First-principles data

At the HSE12 level, tetragonal Cs₂SrZnBi₂ in P4̄m2 shows a computed min. direct gap of 0.816 eV and a hole effective mass (harmonic mean over directions) of 0.513 mₑ.